{"formula": "KCl2", "sg": "Fm-3m", "xc": "r²SCAN+D3(BJ)", "calculated density [g/cc]": 1.978, "mean distance to the closest neighbouring atom [Å]": 3.107, "a-axis length [Å]": 7.175, "smallest separation between any potassium atom and another atom [Å]": 3.107}
{"formula": "Ti6CoAg", "sg": "I4/mmm", "xc": "HSE", "bulk modulus K [GPa]": 137}